{"formula": "amorphous Ga-Zn mixed oxide with a molar Ga-to-Zn ratio of 5:1", "case": "Ga atom (neighbours O at 1.84, 1.84 and 1.88 Å; H at 1.55 Å; nearest metal Zn at 3.01 Å; 1.55 Å from the defect) at an O vacancy holding one H (charge -1; as H on metal; the missing O was bonded to 2 Ga and 2 Zn; nearest metals Ga at 1.4 Å, Ga at 1.7 Å, Ga at 2.1 Å, Ga at 3.0 Å and Ga at 3.6 Å)", "xc": "r2SCAN ΔSCF", "remark": "not checked against measurements; a learned potential made the glass; metals trap two of the electrons, and in HSE06 such forms are almost never as stable as charge +1; without the cell's charged background, about 0.2 eV higher per unit of positive charge", "Ga 2p core-level binding energy shift relative to the Ga average in the defect-free film [eV]": -0.33}
{"formula": "V_O–N complex near the a-Al2O3/a-InGa3Zn2O8 interface", "case": "0.7 Å into the amorphous Al2O3 from interface 1", "xc": "DFT-HSE06", "remark": "one site in one model; the glass itself may hold the carrier; this method missed its lab check", "trap energy ET − EV for the 0/-1 transition, with respect to the a-InGa3Zn2O8 valence band [eV]": 2.13}
{"formula": "Ge", "case": "hydrogen–hydrogen complex (H_i–H_i), at the measured lattice, charge 0, Cs symmetry, local vibrational mode: the highest of 4, mainly a stretch of H-H", "xc": "DFT-r2SCAN", "remark": "the cell may be too small", "change in harmonic vibrational wavenumber upon substituting deuterium for both hydrogen atoms in the defect [1/cm]": -1184.9, "harmonic frequency ratio r = ω(H,H)/ω(D,D) for the doubly deuterated defect": 1.414}
{"formula": "fluorinated β-Ga2O3(010) with 11.6×10¹⁴ F/cm²", "case": "ligand transfer F* + Si(CH3)4 → CH3* + SiF(CH3)3, which hands CH3 to a top Ga atom (originally bonded to 3 F and 2 O), 1.37 nm² cell", "xc": "rev-vdW-DF2//r2SCAN+rVV10", "remark": "not checked against measurements; the product has a lower form; the surface is metastable, as it has a lower form", "ΔE (separated reactants → separated products) [eV]": -0.08, "E_des of the gaseous product [eV]": 1.28}
{"formula": "pristine (110) facet of Mo", "case": "ordered monolayer of the carboxylic acid C9H18O2 (R-COOH → RCOO* + ½ H2, R = octyl)", "xc": "optB88-vdW on rev-vdW-DF2 geometries", "remark": "not checked against measurements; a small difference, which magnifies errors; at one density or more, a carboxylate has bent over, and binds through its carbon too", "ΔE per added molecule (3.58 → 4.09 molecules/nm², ΔE < 0 favorable) [eV]": -2.8, "ΔE per added molecule (4.09 → 4.77 molecules/nm², ΔE < 0 favorable) [eV]": -3.2}
{"formula": "amorphous In-Ga-Zn-O (In:Ga:Zn = 2:1:1)", "case": "Ga atom (bonded to 4 O; 3.68 Å from the defect) at an O vacancy (charge +2; the missing O was bonded to 2 In and 1 Ga; nearest metals In at 2.2 Å, Ga at 2.7 Å, Zn at 2.7 Å, In at 2.7 Å and Zn at 3.0 Å)", "xc": "DFT-r2SCAN", "remark": "not checked against measurements; a learned potential made the glass; without the cell's charged background, about 0.2 eV higher per unit of positive charge; with the core hole its sign may differ", "Ga 1s binding energy shift without final-state effects, relative to the Ga average in the defect-free film [eV]": 0.49, "initial-state Ga 1s core-level binding energy shift relative to the same atom in the defect-free structure [eV]": 0.26}
{"formula": "amorphous SiO2 with 4.1 OH groups/nm²", "case": "Hf atom (in C11H24HfN3; bonded to 3 N and 5 C, and to O of the surface) of reacted HfCp(NMe2)3 (turned into C11H24HfN3 (with H from the slab, on O)), coverage 0.69 per nm²", "xc": "PBEsol ΔSCF on r2SCAN+rVV10 geometries", "remark": "not checked against measurements; one small patch, and a learned potential made the glass; the surface is metastable, as it has a lower form; other products may be lower; less sure for a transition metal in a compound", "Hf 4f7/2 core-electron binding energy shift (ΔCEBE) from Hf attached to 3 N and 5 C in gaseous (C5H5)Hf[N(CH3)2]3 [eV]": 0.69}
{"formula": "freestanding (010)-oriented HfO2 thin film 8 cation layers thick, cut from the ferroelectric orthorhombic Pca2_1 phase", "case": "polar axis c, with 2 × (O replaced by 2 F) on each face per 26 Å² cell", "xc": "r2SCAN+rVV10", "remark": "not checked against measurements", "Δd_1,2/d_bulk (cation layers counted from the surface, average of both surfaces) [%]": 9.1, "Δd_2,3/d_bulk (cation layers counted from the surface, average of both surfaces) [%]": -1.3, "Δd_3,4/d_bulk (cation layers counted from the surface, average of both surfaces) [%]": 1.1, "Δd_4,5/d_bulk (cation layers counted from the surface, average of both surfaces) [%]": -0.2}
{"formula": "amorphous InGaZnO4", "case": "Zn atom (bonded to 4 O at 1.92 to 2.11 Å), defect-free, quenched sample 1", "xc": "r2SCAN with semicore states", "remark": "such values missed their lab check; a learned potential made the glass", "C_Q(⁶⁷Zn) [MHz]": 16.3}
{"formula": "a single Al adatom on Si(111), with one CH3 on each top Si atom", "case": "unreacted with the surface", "xc": "HSE06+D3(BJ)//r2SCAN+rVV10", "remark": "the same calculation in r2SCAN+rVV10 missed its lab check", "adsorption energy relative to the isolated gas-phase atom (positive = exothermic) [eV]": 0.35}
{"formula": "monoclinic Hf0.5Zr0.5O2, space group P21/c, doped with magnesium (6.25% of cation sites) and containing 3.12% compensating oxygen vacancies", "case": "clamped to the polar phase's (001) plane at 0% biaxial strain, in its own lowest orientation, one quasi-random Hf15Zr15Mg2O62 cell", "xc": "r2SCAN+rVV10", "remark": "not checked against measurements", "short lattice constant of the pseudocubic cell [Å]": 5.045, "intermediate-length cell edge in the pseudocubic setting [Å]": 5.220, "longest cell edge in the pseudocubic setting [Å]": 5.280}
{"formula": "isolated neutral Br–Tc atom pair", "case": "lowest electronic state found, positive if the Tc end is positive", "xc": "scalar-relativistic r2SCAN", "electric dipole moment μ(r = 2.2 Å) [D]": 3.13}
{"formula": "SiO2 film on the Si(110) substrate in model 2", "case": "O atom (bonded to 2 Si at 1.63 Å with an angle of 135°; 4.3 Å into the amorphous SiO2 from the interface) in a stack", "xc": "HSE06 ΔSCF", "remark": "atoms' shifts narrowly missed their lab check; one small model of the interface", "O 1s XPS peak shift towards higher binding energy from the average position inside the amorphous SiO2 [eV]": 0.19}
{"formula": "isolated neutral Cu–Zr atom pair", "case": "lowest electronic state found, spin-unrestricted", "xc": "scalar-relativistic r2SCAN", "number of excess majority-spin electrons at a distance of 0.6 Å": 5, "number of excess majority-spin electrons at a distance of 0.7 Å": 3, "number of excess majority-spin electrons at a distance of 0.8 Å": 3, "number of excess majority-spin electrons at a distance of 0.9 Å": 3, "number of excess majority-spin electrons at a distance of 1 Å": 3, "number of excess majority-spin electrons at a distance of 1.1 Å": 3}
{"formula": "gas-phase reaction Ru(hfac)2(CO)2 + H2 → RuH(hfac)(CO)2 + Hhfac", "case": "hfac: hexafluoroacetylacetonato", "xc": "ωB97M-V", "absolute value of the TS imaginary frequency [1/cm]": 577, "d(H-H) of the breaking bond in the transition state [Å]": 0.926, "Ru···O separation in the TS structure for the bond undergoing scission [Å]": 3.142, "O-H distance of the forming bond at the TS [Å]": 1.424, "Ru-H distance of the forming bond at the TS [Å]": 1.678}
{"formula": "clean (100) surface of TiN", "case": "reaction MoO2Cl2 → MoO2Cl* + Cl* (dissociative adsorption), 1.16 nm² cell", "xc": "rev-vdW-DF2//r2SCAN+rVV10", "remark": "r2SCAN+rVV10 missed its lab check on barriers", "forward reaction barrier from the adsorbed state [eV]": 0.86, "ΔETS with reactants at infinite separation as reference [eV]": -3.29, "activation energy for the back reaction [eV]": 0.23}
{"formula": "gas-phase dissociation AlMe2(NHMe)⁻ → AlMe(NHMe)⁻ + CH3", "xc": "ωB97M-V//ωB97X-D3(BJ)", "remark": "not checked against measurements; the ion is at best metastable", "dissociation energy D_0 [eV]": 2.25}
{"formula": "an adlayer of atomic C on Si/Ti-terminated C54-TiSi2(131) (axes a < b < c)", "case": "1.11 nm² cell", "xc": "rev-vdW-DF2", "remark": "the surface itself rearranges", "Φ at 12.7 adsorbates per nm² [eV]": 5.25, "q_Bader per adsorbate (average, 12.7 nm⁻²) [e]": -2.20}
{"formula": "clean Si(001)-2×1 with one Sb atom just underneath the site", "case": "reaction AsH3(g) → AsH2* + H* (dissociative adsorption) at the two atoms of one dimer (bare Si and bare Si), 2.36 nm² cell", "xc": "RPBE//r2SCAN+rVV10", "remark": "not checked against measurements; its electronic state is in doubt", "reactant adsorption energy (negative if bound) [eV]": -0.40}
{"formula": "diffusion of the Si self-interstitial along the (114)[1-10] symmetric tilt grain boundary in C11b WSi2", "xc": "DFT-r2SCAN", "remark": "not checked against measurements; may depend on the cell's width", "[22-1] migration barrier [eV]": 1.37, "minimum migration barrier over directions, relative to the bulk value [eV]": -0.15, "migration barrier in the easiest direction minus the bulk's, plus the segregation energy [eV]": -4.41}
{"formula": "gas-phase reaction InF3(C2H4) → InF3 + C2H4", "xc": "ωB97M(2)//PBE0-D3(BJ)", "remark": "this method missed its lab check", "bond dissociation energy at 298 K (as an enthalpy) [kJ/mol]": 72.7}
{"formula": "Ir", "sg": "Fm-3m", "case": "hydrogen displaced off-center from the iridium lattice site", "xc": "RPBE + defect scattering theory", "dρ_0/dc (c → 0) [μΩ cm per at.%]": 4.28}
{"formula": "antiparallel PtS2 homobilayer switching from AbC AcB to AbC BaC stacking by interlayer sliding", "case": "at -4% biaxial strain, sites lettered from the bottom, anions in capitals", "xc": "r2SCAN+rVV10", "remark": "not checked against measurements", "lattice constant (fixed at the monolayer value under this strain) [Å]": 3.386, "Δ(V_vac,top − V_vac,bottom) [mV]": -155.2, "2D switchable OOP polarization (half the absolute change in dipole moment per area) [pC/m]": 0.687, "interlayer BE [meV Å⁻²]": 19.26, "sliding energy barrier [meV per unit cell]": 16.27, "areal sliding energy barrier [meV Å⁻²]": 1.639}
{"formula": "Si2N2O", "sg": "Cmc21", "case": "substitutional titanium on the silicon site (Ti_Si), charge 0, atom: Si with 1 O at 1.62 Å and 3 N at 1.72 Å, 3.2 Å from the defect", "xc": "DFT-r2SCAN", "ground-state partial charge on silicon from Bader analysis [e]": 3.12, "change in Si Bader charge relative to the perfect crystal [e]": -0.01}
{"formula": "polar orthorhombic (Pca21) ZrO2 with Ti on 6.25% of the cation sites", "case": "(001) film at +3% biaxial strain, one quasi-random Zr30Ti2O64 cell, uniform polarization reversal with oxygen crossing the cation planes, through Pbcm", "xc": "DFT-PBEsol", "remark": "the same calculation in r2SCAN+rVV10 missed its lab check; real films switch at far lower fields", "homogeneous-switching coercive field from the path's steepest slope, forward [MV/cm]": 14.1, "intrinsic coercive field from the maximum slope of the switching path, backward [MV/cm]": 14.1}
{"formula": "substitutional Mn on the Al site at the Σ5 (210)[001] symmetric tilt grain boundary in L1₂-ordered Al3Sc", "case": "most stable site, one solute atom per 1.12 nm²", "xc": "DFT-r2SCAN", "shortest Mn-Al distance from the solute [Å]": 2.48, "shortest Mn-Sc distance from the solute [Å]": 3.07, "on-site moment of the Mn solute by Hirshfeld population analysis [Bohr magnetons]": 3.34, "atomic volume of the Mn solute (Voronoi) [Å^3]": 17.7}
{"formula": "amorphous In-Ga-Zn-O (In:Ga:Zn = 2:1:2)", "case": "O atom (bonded to 2 In and 2 Zn; 2.72 Å from the defect) at an O vacancy (charge +2; the missing O was bonded to 2 In, 1 Ga and 1 Zn; nearest metals Ga at 2.1 Å, Zn at 2.4 Å, In at 2.4 Å, In at 2.6 Å and Ga at 3.2 Å)", "xc": "HSE06 on r2SCAN geometries", "remark": "such values missed their lab check; a learned potential made the glass", "nuclear quadrupole coupling constant C_Q of ¹⁷O [MHz]": -2.38}
{"formula": "the aqueous cleavage of the Si-Cl bond of Si(SiH3)3-Cl (a cluster model of silicon after a halogen's etch) by OH⁻", "case": "3 further explicit waters, etchant at 1 mol/L, direct path with no adduct", "xc": "LC-ωPBE-D3(BJ)/SMD//B3LYP-D4", "remark": "this method missed its lab check; the change with temperature is unreliable; rough, as its top isn't a saddle", "log10 of the pseudo-first-order Eyring rate constant per bond in s⁻¹ at 80 °C and 1 mol/L etchant": 4.5}
{"formula": "*Ta(CH3O)(NH3) → *Ta(CH3OH)(NH2) on ε-TaN(10-11) (N-terminated)", "xc": "RPBE//rev-vdW-DF2", "Ea from the adsorbed reactant [eV]": 1.24}
{"formula": "5-atom Ni nucleus on an Ag(111) substrate", "case": "lowest flat-lying form", "xc": "r2SCAN+rVV10", "min. d(Ni–Ni), intracluster [Å]": 2.30, "shortest bond length to surface Ag [Å]": 2.55, "Bader net charge on the supported cluster (positive = electron-deficient) [e]": 0.23, "net spin magnetization of the cluster by Hirshfeld partitioning [Bohr magnetons]": 4.5, "adhesion energy relative to the free cluster frozen in its supported geometry (positive = bound) [eV]": 6.90}
{"formula": "alpha-Al2O3", "sg": "R-3c", "case": "substitutional tantalum on the aluminum site (Ta_Al), in its lowest form at each charge", "xc": "DD-r2SCAN", "remark": "not checked against measurements", "E(+1/0) - E_VBM [eV]": 6.53, "pressure coefficient of ε(+1/0) − EV [meV/GPa]": 7, "rate of change with pressure of EC − ET for the (+1/0) level [meV/GPa]": 43}
{"formula": "amorphous In-Ga-Zn-O (In:Ga:Zn = 1:2:1)", "case": "O atom (bonded to 2 In and 2 Zn; 3.56 Å from the defect) at an O vacancy holding one H (charge +1; as H on metal; the missing O was bonded to 1 In, 1 Ga and 1 Zn; nearest metals Ga at 1.7 Å, Zn at 1.9 Å, In at 2.9 Å, Zn at 3.5 Å and Ga at 3.5 Å)", "xc": "DFT-r2SCAN", "remark": "such values missed their lab check; a learned potential made the glass; includes a lasting rearrangement of the glass", "nuclear quadrupole coupling constant C_Q of ¹⁷O [MHz]": 1.46, "asymmetry parameter of the nuclear quadrupole interaction": 0.57}